An iron dopant on a gallium site (Fe(Ga)) in beta-Ga2O3 (on the 4i site with 6 O neighbours at a mean 2.00 Å) was studied in DD-RSH-CAM (remark: a further charge may be stable; the carriers may be the host's own; a charge may not be stable; this method missed its lab check), where its most positive stable charge state equals 3 e.
Within r2SCAN-D4//ωB97X-D3(BJ), the polar dissociation of an isolated SiH2(OH) molecule to SiH(OH)⁺ and H⁻ by electron impact (remark: not checked against measurements) is found to have a thermochemical threshold Eth(0 K) of 10.40 eV.
Within HSE06 on r2SCAN+rVV10 geometries, single-layer CuInP2S6 with the CuInP2S6 structure (at -1% biaxial strain, relaxed from a polar start, dipole pointing up) (remark: not checked against measurements) is found to have a VBM at Γ relative to the vacuum level above of -6.494 eV and a conduction band minimum at Γ relative to the top vacuum level of -3.548 eV.
Within DFT-LDA, P21/c HfO2 with 6.25% of the cations replaced by Y and 6.25% by Ta (stress-free, one quasi-random Hf28Y2Ta2O64 cell) is found to have a mean static relative permittivity at constant strain of 18.0, a lowest principal static dielectric constant at constant strain of 14.5, an intermediate principal static dielectric constant at constant strain of 18.7 and a largest principal static dielectric constant at fixed strain of 20.6.
gaseous VEtCl2 (name: dichloro(ethyl)vanadium) was studied in ωB97M-V//ωB97X-D3(BJ) (remark: not checked against measurements), where its adiabatic ionization potential equals 8.35 eV.
Within optB88-vdW//rev-vdW-DF2, (CH3)3CNH2* → (CH3)3CNH* + H* on the Si-terminated Mo3Si(110) surface (remark: the same calculation in rev-vdW-DF2 missed its lab check) is found to have an Ea from the adsorbed reactant of 1.35 eV and a transition-state energy relative to the gas-phase reactant of 0.03 eV.
Within r2SCAN+rVV10, the reaction Si-O + H2O → Si-OH + H-O of one molecule with one Si-O bond in amorphous SiO2 (at one 1.61 Å bond picked for a low transition state, with the attacked Si bonded to 4 O, and the leaving O to 2 Si at an angle of 132° to the bond, in the product) (remark: a learned potential made the glass) is found to have a Si(attacked)–O(leaving) distance of 2.60 angstrom, a separation between the Si under attack and the incoming molecule's O of 1.63 angstrom, a d(O_molecule–H_transferred) of 2.41 angstrom and a distance of the transferred hydrogen atom from the leaving oxygen atom of 0.97 angstrom.
Within r²SCAN, polar orthorhombic ZrO2 (space group 29) with cation-site La at 6.25% and compensating O vacancies on 1.56% of the O sublattice ((111) film at +2% biaxial strain, one quasi-random Zr30La2O63 cell) (remark: not checked against measurements) is found to have a mean static relative permittivity at constant strain of 32.2, an out-of-plane static dielectric constant at fixed strain of 31.0, a mean high-frequency relative permittivity of 4.96, an εaa(0) at fixed strain, a being the long axis of 24.0, an ε22^S (static) of 32.9 and a static dielectric constant along the polar c axis at fixed strain of 39.6.